Calculated properties

Within HSE06//r2SCAN+rVV10, the removal of one surface atom as SiCl(g) on initially bare 4H-SiC(11-20) after adsorption of 3.7 HCl per nm² (1.07 nm² supercell) (remark: not checked against measurements; an upper bound) is found to have a removal energy (at the easiest site found, with any ligands taken from the surface) of 8.96 eV.